DFT results

crystal & case & functional & remark & result \\
\hline
gas-phase reaction Hf(CH3O)(MeCp)2(CH3) + cyclo[OSiH2OSiH2] → Hf(OSiH2OSiH2OCH3)(MeCp)2(CH3) & second reactant: a molecular model of a siloxane ring of two Si; surface modeled: silica & r²SCAN-D4//ωB97X-D3(BJ) & not checked against measurements & H(TS) − ΣH(isolated starting reactants) at 298 K for step 2 of 2 on the singlet path -89.9 kJ mol⁻¹ \\
gas-phase silylation Rh(hfac)(CO)2 + Si2H6 → Rh(SiH3)(CO)2 + SiH3OC(CF3)(CHC(CF3)(O)) & hfac: hexafluoroacetylacetonate & ωB97M-V//ωB97X-D3(BJ) & not checked against measurements & H(TS) − ΣH(isolated starting reactants) at 298 K for step 1 of 2 on the singlet path 65.9 kJ mol⁻¹ \\
vapor-phase HCHO addition to WO2Cl2 producing W(HCOO)(OH)Cl2 & - & CCSD(T)//ωB97X-D3(BJ) & not checked against measurements; strong spin-orbit coupling is left out; its basis overbinds saddles with such heavy atoms, so the barrier is probably too low & H(TS) − ΣH(isolated starting reactants) at 298 K for step 2 of 2 on the singlet path 206.6 kJ mol⁻¹ \\
gas-phase ligand exchange Ru(Me-amd)2(CO)2 + Si2H6 → RuH(Me-amd)(CO)2 + CH3NC(CH3)N(CH3)SiH2SiH3 & Me-amd: N,N'-dimethylacetamidinate & r²SCAN-D4//ωB97X-D3(BJ) & not checked against measurements & H(TS) − ΣH(isolated starting reactants) at 298 K for step 2 of 2 on the singlet path 69.1 kJ mol⁻¹ \\
the gas-phase silylation Ir(acac)(cod) + Si2H6 → Ir(SiH3)(cod) + SiH3OC(CH3)(CHC(CH3)(O)) & acac: acetylacetonate, cod: 1,5-cyclooctadiene & PBE0-D3(BJ)//ωB97X-D3(BJ) & not checked against measurements; a far lower saddle may exist & H(TS) − ΣH(isolated starting reactants) at 298 K for step 1 of 2 on the singlet path 41.8 kJ mol⁻¹ \\
exchange reaction TiF4(g) + AlH3(g) → TiHF3(g) + AlH2F(g) & - & r²SCAN-D4//ωB97X-D3(BJ) & not checked against measurements & H(TS) − ΣH(isolated starting reactants) at 298 K for step 2 of 2 on the singlet path -70.1 kJ mol⁻¹ \\
exchange reaction ScCl3(g) + SiH2Cl2(g) → ScHCl2(g) + SiHCl3(g) & - & ωB97M-V//ωB97X-D3(BJ) & not checked against measurements & H(TS) − ΣH(isolated starting reactants) at 298 K for step 1 of 2 on the singlet path 45.8 kJ mol⁻¹ \\
the gas-phase reaction SiCl(CH3)3 + Si(OCH3)(OSiH3)3 → Si(CH3)3(OSi(OSiH3)3) + CH3Cl & second reactant: a molecular model of a methoxy group; surface modeled: silica & ωB97M-V//ωB97X-D3(BJ) & not checked against measurements; one step's saddle wasn't found in DFT & H(TS) − ΣH(isolated starting reactants) at 298 K for step 2 of 2 on the singlet path 224.4 kJ mol⁻¹ \\
exchange reaction MoOCl4(g) + Al(CH3)3(g) → MoO(CH3)Cl3(g) + Al(CH3)2Cl(g) & - & r²SCAN-D4//ωB97X-D3(BJ) & not checked against measurements & H(TS) − ΣH(isolated starting reactants) at 298 K for step 1 of 2 on the singlet path -40.2 kJ mol⁻¹ \\
gas-phase oxidative addition Ru(C2H5)Cp(CO) + CH4 → RuH(C2H5)(CH3)Cp(CO) & - & PW6B95-D3(BJ)//ωB97X-D3(BJ) & the same calculation in ωB97M-V missed its lab check on activation energies; a lower saddle may exist & H(TS) − ΣH(isolated starting reactants) at 298 K for step 2 of 2 on the singlet path 80.1 kJ mol⁻¹ \\
gas-phase reaction of PtCl2(CO) with H2 giving the oxidative-addition product PtH2Cl2(CO) & - & PW6B95-D3(BJ)//ωB97X-D3(BJ) & the same calculation in ωB97M-V missed its lab check on activation energies & H(TS) − ΣH(isolated starting reactants) at 298 K for step 2 of 2 on the singlet path 4.0 kJ mol⁻¹ \\
the gas-phase protolysis Ru(EtCp)(dmpd) + HI → Ru(EtCp)I + Hdmpd & Hdmpd: 2,4-dimethyl-1,3-pentadiene, dmpd: 2,4-dimethylpentadienyl & r²SCAN-D4//ωB97X-D3(BJ) & the same calculation in ωB97M-V missed its lab check on activation energies; a far lower saddle may exist & H(TS) − ΣH(isolated starting reactants) at 298 K for step 2 of 2 on the singlet path 5.4 kJ mol⁻¹ \\
exchange reaction MoBr4(g) + AlH3(g) → MoHBr3(g) + AlH2Br(g) & - & r²SCAN-D4//ωB97X-D3(BJ) & not checked against measurements; the saddle lies below the separated products; part of the path wasn't followed, so the barrier may be higher & transition-state enthalpy at 298 K (relative to the separated reactants, triplet path) -53.4 kJ/mol \\
gas-phase silylation Rh(C2H4)2(acac) + SiH4 → Rh(C2H4)2(SiH3) + Hacac & Hacac: acetylacetone (enol), acac: acetylacetonate & PW6B95-D3(BJ)//ωB97X-D3(BJ) & not checked against measurements & H(TS) − ΣH(isolated starting reactants) at 298 K for step 1 of 2 on the singlet path 27.5 kJ mol⁻¹ \\
the gas-phase reaction HfCpCl3 + Si(NH2)4 → Hf(NH2)Cl3 + Si(NH2)3(cyclo[CHCHCHCHCH]) & second reactant: a molecular model of an amino group; surface modeled: silicon nitride & r²SCAN-D4//ωB97X-D3(BJ) & not checked against measurements; another of the model's groups binds in the highest saddle, which may lie too low & H(TS) − ΣH(isolated starting reactants) at 298 K for step 2 of 2 on the singlet path 73.4 kJ mol⁻¹ \\
exchange reaction NbBr5(g) + Al(C2H5)3(g) → Nb(C2H5)Br4(g) + Al(C2H5)2Br(g) & - & ωB97M-V//ωB97X-D3(BJ) & not checked against measurements & H(TS) − ΣH(isolated starting reactants) at 298 K for step 2 of 2 on the singlet path -75.6 kJ mol⁻¹ \\
the gas-phase insertion RhH(CO)4 + SiH2 → Rh(SiH3)(CO)4 & - & PW6B95-D3(BJ)//ωB97X-D3(BJ) & the same calculation in ωB97M-V missed its lab check on activation energies; a lower saddle may exist & H(TS) − ΣH(isolated starting reactants) at 298 K for step 2 of 2 on the singlet path -81.4 kJ mol⁻¹ \\
vapor-phase oxidative insertion of the acetylacetonate complex Rh(acac) into SiH2Cl2 yielding Rh(SiH2Cl)(acac)Cl & acac: acetylacetonate & ωB97M-V//ωB97X-D3(BJ) & this method missed its lab check on activation energies; a ground state's spin is unsure & H(TS) − ΣH(isolated starting reactants) at 298 K for step 2 of 2 on the singlet path -135.5 kJ mol⁻¹ \\
exchange reaction Hf(CH3O)4(g) + AlH3(g) → HfH(CH3O)3(g) + AlH2(CH3O)(g) & - & PW6B95-D3(BJ)//ωB97X-D3(BJ) & not checked against measurements & H(TS) − ΣH(isolated starting reactants) at 298 K for step 2 of 2 on the singlet path -89.5 kJ mol⁻¹ \\
exchange reaction MoF6(g) + AlI3(g) → MoF5I(g) + AlFI2(g) & - & ωB97M-V//ωB97X-D3(BJ) (ωB97X-V for some structures) & not checked against measurements & H(TS) − ΣH(isolated starting reactants) at 298 K for step 2 of 2 on the singlet path -0.6 kJ mol⁻¹ \\
gas-phase reaction WCl5 + Si(OCH3)(OSiH3)3 → W(OSi(OSiH3)3)Cl4 + CH3Cl & second reactant: a molecular model of a methoxy group; surface modeled: silica & PBE0-D3(BJ)//ωB97X-D3(BJ) & not checked against measurements; strong spin-orbit coupling is left out & transition-state enthalpy at 298 K (relative to the separated reactants, doublet path, step 1 of 2) 70.8 kJ/mol \\
gas-phase protolysis Ru(dmpd)2 + HCl → Ru(dmpd)Cl + Hdmpd & Hdmpd: 2,4-dimethyl-1,3-pentadiene, dmpd: 2,4-dimethylpentadienyl & PW6B95-D3(BJ)//ωB97X-D3(BJ) & the same calculation in ωB97M-V missed its lab check on activation energies & H(TS) − ΣH(isolated starting reactants) at 298 K for step 2 of 2 on the singlet path 34.9 kJ mol⁻¹ \\
exchange reaction Rh(CH2CHCH2)(CO)2(g) + AlCl3(g) → RhCl(CO)2(g) + Al(CH2CHCH2)Cl2(g) & - & r²SCAN-D4//ωB97X-D3(BJ) & not checked against measurements & H(TS) − ΣH(isolated starting reactants) at 298 K for step 1 of 2 on the singlet path -27.4 kJ mol⁻¹ \\
the gas-phase ligand exchange IrF6 + Al(C2H5)3 → Ir(C2H5)F5 + Al(C2H5)2F & - & r²SCAN-D4//ωB97X-D3(BJ) & not checked against measurements; strong spin-orbit coupling is left out & transition-state enthalpy at 298 K (relative to the separated reactants, quartet path, step 2 of 2) -203.6 kJ/mol \\
gas-phase reaction of MoCl4 with N2H4 giving the oxidative-addition product Mo(NH2)2Cl4 & - & PBE0-D3(BJ)//ωB97X-D3(BJ) & the same calculation in ωB97M-V missed its lab check on activation energies & enthalpy of the transition state at 298 K relative to the separated reactants for step 2 of 2 on the triplet pathway 43.8 kJ mol⁻¹ \\
the gas-phase ligand exchange MoF6 + Al(N(CH3)2)3 → Mo(N(CH3)2)F5 + Al(N(CH3)2)2F & - & r²SCAN-D4//ωB97X-D3(BJ) & not checked against measurements & H(TS) − ΣH(isolated starting reactants) at 298 K for step 2 of 2 on the singlet path -133.1 kJ mol⁻¹ \\
gas-phase ligand exchange Ti(N(CH3)2)3Cp + BH3 → TiH(N(CH3)2)2Cp + BH2N(CH3)2 & - & PBE0-D3(BJ)//ωB97X-D3(BJ) & not checked against measurements & H(TS) − ΣH(isolated starting reactants) at 298 K for step 2 of 2 on the singlet path -107.4 kJ mol⁻¹ \\
gas-phase reaction Ru(C2H5)Cp(CO)2 + HOSiH2OSiH2OH → Ru(OSiH2OSiH2OH)Cp(CO)2 + C2H6 & second reactant: a molecular model of a pair of neighbouring silanols; surface modeled: silica & PW6B95-D3(BJ)//ωB97X-D3(BJ) & not checked against measurements; a proton relay through the neighboring OH wasn't searched, and can be far lower; a lower saddle may exist & H(TS) − ΣH(isolated starting reactants) at 298 K for step 2 of 2 on the singlet path 124.2 kJ mol⁻¹ \\
the gas-phase ligand exchange InF3 + BH3 → InHF2 + BH2F & - & ωB97M-V//ωB97X-D3(BJ) & not checked against measurements & H(TS) − ΣH(isolated starting reactants) at 298 K for step 2 of 2 on the singlet path -128.8 kJ mol⁻¹ \\
exchange reaction MoOCl3(g) + BH3(g) → MoH(O)Cl2(g) + BH2Cl(g) & - & ωB97M-V//ωB97X-D3(BJ) & not checked against measurements & transition-state enthalpy at 298 K (relative to the separated reactants, doublet path, step 2 of 2) -64.6 kJ/mol \\
gas-phase silylation reaction PtCl2(CO)2 + SiH4 → Pt(SiH3)Cl(CO)2 + HCl & - & PW6B95-D3(BJ)//ωB97X-D3(BJ) & not checked against measurements & H(TS) − ΣH(isolated starting reactants) at 298 K for step 2 of 2 on the singlet path 95.7 kJ mol⁻¹ \\
exchange reaction SiCl4(g) + AlH3(g) → SiHCl3(g) + AlH2Cl(g) & - & CCSD(T)//ωB97X-D3(BJ) & not checked against measurements & H(TS) − ΣH(isolated starting reactants) at 298 K for step 1 of 2 on the singlet path 9.4 kJ mol⁻¹ \\